First-principles data

CsFe$_{2}$O$_{4}$ [#182] by r2SCAN+U → formation energy -1.53 eV atom⁻¹
Hf$_{2}$Se$_{5}$ [#166] by r2SCAN+rVV10 → formation energy -1.08 eV atom⁻¹
MgNiZrO$_{4}$ [#13] by r2SCAN+U → formation energy -2.83 eV atom⁻¹
CuSc$_{2}$Te$_{2}$F$_{4}$ [#141] by r2SCAN+rVV10 → formation energy -2.77 eV atom⁻¹
YCoMnF$_{7}$ [#14] by r2SCAN+U → formation energy -3.38 eV atom⁻¹
SrNiC [#8] by DFT (r2SCAN) → formation energy -0.07 eV atom⁻¹
TiGe$_{2}$O$_{6}$ [#15] by DFT (r2SCAN) → formation energy -2.27 eV atom⁻¹
SrCuZnF$_{7}$ [#15] by DFT (r2SCAN) → formation energy -2.69 eV atom⁻¹
Bi$_{2}$PoTe$_{2}$ [#166] by rev-vdW-DF2 → formation energy -0.17 eV atom⁻¹
NaGaCr2O4 [P3m1] by r2SCAN+U → formation energy -2.06 eV atom⁻¹
BaCr5Fe3 [P4/nmm] by DFT (r2SCAN) → formation energy 0.29 eV atom⁻¹
Ca4ScO4N [I4/mmm] by r2SCANh → formation energy -2.94 eV atom⁻¹
TlFeTe2 [#12] by r2SCAN+rVV10 → formation energy -0.19 eV atom⁻¹
MgCoPdO3 [R3m] by r2SCAN+U → formation energy -1.55 eV atom⁻¹
CaIr$_{5}$Si$_{3}$ [#11] by DFT (r2SCAN) → formation energy -0.81 eV atom⁻¹
TiP$_{2}$ [#62] by r2SCAN+rVV10 → formation energy -0.92 eV atom⁻¹
Nb$_{2}$Rh$_{2}$B$_{3}$ [#25] by DFT (r2SCAN) → formation energy -0.53 eV atom⁻¹
Na$_{3}$PbSe [#166] by r2SCANh → formation energy -0.84 eV atom⁻¹
KSbF$_{6}$ [#225] by DFT (r2SCAN) → formation energy -2.76 eV atom⁻¹
BaSiF6 [R-3m] by r2SCAN+rVV10 → formation energy -3.89 eV atom⁻¹ [experiment: formation enthalpy = -2894 kJ/mol (298 K)]
MnNiAl2 [P4/mmm] by DFT (r2SCAN) → formation energy -0.49 eV atom⁻¹
CaMg3Zn2P4 [P-3m1] by DFT (r2SCAN) → formation energy -0.83 eV atom⁻¹
Mn$_{2}$(SO$_{4}$)$_{3}$ [#2] by r2SCAN+U+rVV10 → formation energy -1.64 eV atom⁻¹ [experiment: Mn2(SO4)3 (amorphous): formation enthalpy = -2768 kJ/mol (298 K)]
NbMoSn4 [P6222], no spin by DFT (r2SCAN) → formation energy 0.01 eV atom⁻¹